First-principles data

[r²SCAN+rVV10] C28H22CuF12N8OP2 (C2): average volume per atom = 10 Å3/atom